DFT results

According to RPA@r2SCAN, Ir2FeCr in Pmm2 (superlattice with a 1 + 1 repeat) (remark: doubtful: it includes the strain energy of another functional's geometry) has a formation energy of -0.17 eV per atom. At the TPSS level, GaAlNi2Fe4 in P-4m2 (superlattice with a 1 + 1 repeat) shows a formation energy of -0.26 eV per atom. According to LDA, CaFe2Ni3 in P6/mmm (remark: doubtful: it includes the strain energy of another functional's geometry) has a formation energy of 0.03 eV per atom. According to rSCAN, a free-standing 2D crystal of SnGeTe2 (parallel bilayer, Sn-on-Te stacking) (remark: doubtful) has an electron affinity of 4.77 eV. At the PBEsol+DMFT level, Cd3Nb in Pm-3m shows a largest lasting moment of a d shell in the paramagnet of 0.244 μB, a largest instantaneous moment of a d shell of 1.880 μB and a mass enhancement of the quasiparticles of 1.211. At the LDA level, Cd2OTe in I-42d shows a density of states within about 0.4 eV of the Fermi level of 0.210 states/eV per atom. According to r²SCAN, BiAgSr in P6_3mc has a shear modulus (Hill average) of 24.05 GPa, a Young's modulus (Hill average) of 59.06 GPa, an elastic constant C11 of 98.85 GPa, an elastic constant C12 of 40.72 GPa, an elastic constant C13 of 16.01 GPa and an elastic constant C33 of 35.34 GPa. At the GGA-PBEsol level, CoRhWMo in Pmmm (superlattice with a 2 + 2 repeat) shows a volume of 13.5 Å³ per atom. At the GGA-PBEsol level, Ti4Fe2IrRh in P4/nmm (2 + 2 superlattice) shows a formation energy of -0.63 eV per atom. According to HSE, Pb5SnSe6 in P4/mmm has a volume of 29.0 Å³ per atom. According to r²SCAN, RhCo4 in I4/m has a volume of 11.7 Å³ per atom. At the MACE-MPA-0 (machine-learned potential) level, RuNb5SiGe in Pmm2 (superlattice with a 1 + 1 repeat) shows a bulk modulus of 203 GPa.